crystal; space group; theory; result
orthorhombic LaCoGe₂; Cmmm, No. 65; r2SCAN meta-GGA; "mean Bader charge (La) 1.50 e; mean Bader charge (Co) -0.26 e; mean Bader charge (Ge) -0.62 e"
RbTbIn2I6; R3; r2SCAN+rVV10; "mean Bader charge (Rb) 0.83 e; mean Bader charge (Tb) 1.90 e; mean Bader charge (In) 0.65 e; mean Bader charge (I) -0.67 e"
orthorhombic Sc₂CoNi₂; Immm, No. 71; r2SCAN meta-GGA; "mean Bader charge (Sc) 1.51 e; mean Bader charge (Co) -0.68 e; mean Bader charge (Ni) -1.17 e"
rhombohedral Y₈PtSb₃Te₄; R3̄m, No. 166; r2SCAN+rVV10; "mean Bader charge (Y) 1.73 e; mean Bader charge (Pt) -2.57 e; mean Bader charge (Sb) -1.83 e; mean Bader charge (Te) -1.44 e"
tetragonal Sr₂PtN₂; I4/mmm, No. 139; r2SCAN meta-GGA; "mean Bader charge (Sr) 1.49 e; mean Bader charge (Pt) -0.11 e; mean Bader charge (N) -1.43 e"
Lu3SCl7; P3m1; r2SCAN+rVV10; "mean Bader charge (Lu) 2.09 e; mean Bader charge (S) -1.22 e; mean Bader charge (Cl) -0.72 e"
monoclinic Y₂Sc₃Se₆; C2/m, No. 12; r2SCAN meta-GGA; "mean Bader charge (Y) 1.81 e; mean Bader charge (Sc) 1.67 e; mean Bader charge (Se) -1.44 e"
tetragonal NaNi₄P₃; P4/mmm, No. 123; r2SCAN meta-GGA; "mean Bader charge (Na) 0.82 e; mean Bader charge (Ni) 0.15 e; mean Bader charge (P) -0.48 e"
InSn2Bi; I4/mmm; r2SCAN+rVV10; "mean Bader charge (In) 0.19 e; mean Bader charge (Sn) 0.00 e; mean Bader charge (Bi) -0.19 e"
monoclinic Nd₂MgIrO₆; P2₁/c, No. 14; r2SCAN meta-GGA; "mean Bader charge (Nd) 2.21 e; mean Bader charge (Mg) 1.76 e; mean Bader charge (Ir) 1.69 e; mean Bader charge (O) -1.31 e"
monoclinic Au₈Zn₂Ga; C2/m, No. 12; r2SCAN meta-GGA; "mean Bader charge (Au) -0.27 e; mean Bader charge (Zn) 0.68 e; mean Bader charge (Ga) 0.78 e"
LiTlSrBr4; P21/m; r2SCAN+rVV10; "mean Bader charge (Li) 0.88 e; mean Bader charge (Tl) 0.72 e; mean Bader charge (Sr) 1.60 e; mean Bader charge (Br) -0.80 e"
orthorhombic La₅PdTe₂; Pbam, No. 55; r2SCAN+rVV10; "mean Bader charge (La) 1.03 e; mean Bader charge (Pd) -2.01 e; mean Bader charge (Te) -1.56 e"
LaCu3Ti4O12; Im-3; r2SCAN+U; "mean Bader charge (La) 2.11 e; mean Bader charge (Cu) 1.10 e; mean Bader charge (Ti) 2.37 e; mean Bader charge (O) -1.24 e"
monoclinic La₅RuIr₂; Cm, No. 8; r2SCAN meta-GGA; "mean Bader charge (La) 1.08 e; mean Bader charge (Ru) -1.68 e; mean Bader charge (Ir) -1.87 e"
monoclinic SrLaFeSnO₆; Pc, No. 7; r2SCAN+U; "mean Bader charge (Sr) 1.62 e; mean Bader charge (La) 2.16 e; mean Bader charge (Fe) 1.94 e; mean Bader charge (Sn) 2.53 e; mean Bader charge (O) -1.37 e"
Cu12As4S13; I-43m; r2SCAN meta-GGA; "mean Bader charge (Cu) 0.55 e; mean Bader charge (As) 0.77 e; mean Bader charge (S) -0.74 e"
monoclinic lithium trihydrogen selenite; Pc, No. 7; r2SCAN meta-GGA; "mean Bader charge (Li) 0.92 e; mean Bader charge (H) 0.65 e; mean Bader charge (Se) 2.09 e; mean Bader charge (O) -1.18 e"
rhombohedral Sc₇NCl₁₂; R3̄, No. 148; r2SCAN meta-GGA; "mean Bader charge (Sc) 1.66 e; mean Bader charge (N) -2.28 e; mean Bader charge (Cl) -0.78 e"
Lu2Te4O11; C2/c; r2SCAN meta-GGA; "mean Bader charge (Lu) 2.30 e; mean Bader charge (Te) 2.36 e; mean Bader charge (O) -1.28 e"
C15H12N4O4; P-1; r2SCAN+rVV10; "mean Bader charge (C) 0.52 e; mean Bader charge (H) 0.22 e; mean Bader charge (O) -1.25 e; mean Bader charge (N) -1.34 e"
tetragonal CrNi₂Pt; P4/mmm, No. 123; r2SCAN meta-GGA; "mean Bader charge (Cr) 0.99 e; mean Bader charge (Ni) -0.01 e; mean Bader charge (Pt) -0.96 e"
HfNiC; P-62m; r2SCAN meta-GGA; "mean Bader charge (Hf) 1.81 e; mean Bader charge (Ni) -0.17 e; mean Bader charge (C) -1.64 e"
trigonal Ca₂Ag₆In; P3̄m1, No. 164; r2SCAN meta-GGA; "mean Bader charge (Ca) 1.42 e; mean Bader charge (Ag) -0.44 e; mean Bader charge (In) -0.17 e"
monoclinic Ti₆Nb₃Zn; P2₁/m, No. 11; r2SCAN meta-GGA; "mean Bader charge (Ti) 0.69 e; mean Bader charge (Nb) -0.98 e; mean Bader charge (Zn) -1.22 e"
Au11Bi3; Immm; r2SCAN meta-GGA; "mean Bader charge (Au) -0.21 e; mean Bader charge (Bi) 0.75 e"
tetragonal CaCuAl₆; P4/mmm, No. 123; r2SCAN meta-GGA; "mean Bader charge (Ca) 1.35 e; mean Bader charge (Cu) -2.81 e; mean Bader charge (Al) 0.24 e"
tetragonal Zr₁₀MnBi₅; I422, No. 97; r2SCAN meta-GGA; "mean Bader charge (Zr) 0.88 e; mean Bader charge (Mn) -0.97 e; mean Bader charge (Bi) -1.56 e"
orthorhombic Ni₅Ir₃; Cmmm, No. 65; r2SCAN meta-GGA; "mean Bader charge (Ni) 0.22 e; mean Bader charge (Ir) -0.37 e"
orthorhombic Ta₅Ga; Cmmm, No. 65; r2SCAN meta-GGA; "mean Bader charge (Ta) 0.15 e; mean Bader charge (Ga) -0.77 e"
orthorhombic Zr₃Ti₂Co₃; Cmcm, No. 63; r2SCAN meta-GGA; "mean Bader charge (Zr) 1.15 e; mean Bader charge (Ti) 1.00 e; mean Bader charge (Co) -1.81 e"
tetragonal Ta₂MoGa; P4/mmm, No. 123; r2SCAN meta-GGA; "mean Bader charge (Ta) 0.61 e; mean Bader charge (Mo) -0.52 e; mean Bader charge (Ga) -0.70 e"